DFT results

The (10-10) surface plane of Mg$_3$Pt$_2$PdGa$_3$ intermetallic [P-62m] (12.0 Å thick) was studied in r2SCAN (remark: doubtful), where its average DOS within approximately ±0.2 eV of the Fermi level equals 0.358 states/eV per atom.
Within OFR2, Zn substituting for Pt in Mg6Rh2Pt [P-3m1] (1 in 4) (remark: doubtful: it includes the strain energy of another functional's geometry) is found to have an energy of substitution of 1.86 eV.
Within r2SCAN, a neutral Sn vacancy defect (Vac$_\text{Sn}$) (5-fold site) in Ba$_2$Mg$_4$Sn$_3$Bi intermetallic [P-4m2] (supercell size: 30 atoms, reference: pure elements) is found to have an E$_{form}$ of 2.77 eV.
Within PBEsol, Ta$_3$Cu$_2$ intermetallic [I4/mmm] is found to have an average DOS within approximately ±0.4 eV of the Fermi level of 0.549 states/eV per atom.
The (10-10) surface of Nb2C [P-3m1] (8.1 Å film) was studied in PBEsol, where its average nearest-neighbour interatomic distance equals 2.136 Å, its film thickness measured between the outermost atomic centers equals 6.673 Å and its minimum interatomic distance equals 2.087 Å.
Within PET-OMAD-S (machine-learned potential), Au$_7$Ag$_2$In$_2$ intermetallic [C2/m] is found to have a lowest zone-center optical phonon frequency (negative if imaginary) of 28.36 cm⁻¹.
Within r2SCAN, Ir$_6$Cu$_6$Al$_{11}$Ga intermetallic [Cm] (well-separated dopants) is found to have a d$_{min}$(Ga–Ga) of 4.757 Å.
Within r²SCAN+D3(BJ), Sb replacing Cd (Sb$_\text{Cd}$) (site 1 of 2) in Cd$_2$Zn$_5$S$_7$ (cadmium zinc sulfide) [Cm] (on 1 of 4 sublattice sites) is found to have a net spin magnetisation per cell of 1 μ_B and a maximum spin magnetic moment on a single atom of 0.328 μ_B.
Within optB88-vdW, Cd replacing Cr (Cd$_\text{Cr}$) in MgCr$_2$O$_4$ (magnesium chromite) [I4$_1$/amd] (on 1 of 8 sublattice sites) (remark: doubtful: it includes the strain energy of another functional's geometry) is found to have an energy of substitution of 3.21 eV.
Within HSE06, Ba2In2AsP [Pmn21] (remark: doubtful: it includes the strain energy of another functional's geometry) is found to have a formation energy from the elements of -0.91 eV/atom.
Pd$_4$Pt$_2$Ge$_3$ (palladium platinum germanide) [Amm2] was studied in WC (remark: doubtful: it includes the strain energy of another functional's geometry), where its ΔH$_{mix}$ relative to Pt$_2$Ge (P-62m) and Pd$_2$Ge (P-62m) equals -29.92 meV/atom.
KRb₃AuBr₂Cl [Pm] was studied in PBEsol (remark: doubtful), where its hole conductivity effective mass (directional harmonic mean) equals 2.094 m0.
Within LDA, Ga replacing Sn (Ga$_\text{Sn}$) in ZrSnS$_3$Se [Pmn2$_1$] (on 1 of 4 sublattice sites) (remark: doubtful: it includes the strain energy of another functional's geometry) is found to have an energy of substitution of 0.41 eV.
A neutral Zr vacancy in Zr3Ti3GeSi2 [P31m] (27-atom cell, from the pure elements) was studied in PBEsol, where its E$_{form}$ equals 4.68 eV.
Within HSE06, Fe substituting for Ga in rock-salt GaTe [Fm-3m] (1 in 27) (remark: doubtful) is found to have an average DOS within approximately ±0.4 eV of the Fermi level of 0.328 states/eV per atom.
Within r2SCAN, Sb replacing Se (Sb$_\text{Se}$) in a sheet of In$_2$S$_2$Se (Sb doping level: 11.1%) (remark: doubtful) is found to have a net spin magnetisation per cell of 1 μ_B.
Within PBEsol, the (001) surface of ZrIn2 [I41/amd] (13.6 Å film) is found to have an average DOS within approximately ±0.2 eV of the Fermi level of 0.402 states/eV per atom.
Within r²SCAN+D3(BJ), Cl substituting for Te (site 3 of 3) in TiPt2Se3Te3 [P3m1] (1 in 12) is found to have a lattice parameter along the a axis of 3.827 Å, a cell length c of 16.73 Å, an average distance from the dopant site to its 3 nearest neighbors of 2.613 Å and a relative change in mean atomic volume of -0.176 %.
The (010) surface plane of Ni$_2$AgSn intermetallic [Ama2] (9.6 Å thick) was studied in HSE06 (remark: doubtful: it includes the strain energy of another functional's geometry), where its E$_{surf}$ equals 1.08 J/m2.
A neutral Ir-on-Ni antisite in RuIr6Ni [P4/mmm] (32-atom cell) was studied in optPBE-vdW, where its average DOS within approximately ±0.4 eV of the Fermi level equals 1.006 states/eV per atom.
Within r2SCAN, N substituting for O (site 2 of 2) in Mn3B2O6 [Pnnm] (1 in 24) (remark: not the ground state) is found to have an energy of substitution of 3.42 eV.
InGa$_5$TeSe$_3$S$_2$ [Cm] was studied in PBEsol+D3(BJ) (remark: doubtful: it includes the strain energy of another functional's geometry), where its ΔH$_{mix}$ relative to InGa$_5$TeSe$_5$ (Cm) and InGa$_5$TeS$_5$ (Cm) equals 1.268 meV/atom.
CaCu$_3$Si$_3$GeO$_{12}$ [R-3] was studied in PBEsol, where its speed of sound (longitudinal, polycrystalline) equals 9.106 km/s, its speed of sound (shear waves, polycrystal) equals 5.342 km/s and its Θ$_D$ (elastic) equals 859.5 K.
Within HSE06, Sc$_2$Ru$_3$Al intermetallic [Cmmm] is found to have a theoretical VBM–CBM gap of 0.00 eV.